Computed values

Calculations on interstitial H near the interface of amorphous Al2O3 on amorphous SiO2 (2.5 Å into the amorphous Al2O3 from interface 2, bonded to 1 O at charge +1, bonded to 2 Al at charge -1) with hybrid DFT (HSE06) (remark: one site in one model; a metastable level; its depth differs with its charge; this method missed its lab check; includes rebonding) yield a vertical CTL (0 → +1) referenced to the VBM of a-Al<sub>2</sub>O<sub>3</sub> of 1.59 eV, an ionic relaxation energy in charge state +1 after a vertical transition from charge state 0 of 3.60 eV and a configuration coordinate displacement ΔQ for the +1/0 transition of 5.0 amu^½ Å.